Calculated properties

Compound, Space group, Case, Functional, Surface energy [J/m²]
orthorhombic Zr3AlC, No. 63, "(011) face, outermost layer Zr, subsurface Zr, Zr and Al2C2", r2SCAN meta-GGA, 1.9
monoclinic calcium pyrovanadate, No. 12, "(110) face, outermost layer 2 O, subsurface Ca", r2SCAN meta-GGA, 0.6